amorphous In-Ga oxide (In:Ga = 1:2), O atom (bonded to 3 Ga; 2.05 Å from the defect) at interstitial H (charge +1; as a hydroxyl; nearest metals Ga at 2.5 Å, In at 2.6 Å, Ga at 2.7 Å, Ga at 2.8 Å and In at 3.2 Å)
functional: DFT (r2SCAN)
remark: not checked against measurements; a learned potential made the glass; without the cell's charged background, about 0.2 eV higher per unit of positive charge; with the core hole its sign may differ
initial-state O 1s binding energy relative to the average for oxygen in the defect-free film: 0.53 eV
initial-state O 1s core-level shift (CLS) from the same atom's binding energy in the pristine structure: 0.33 eV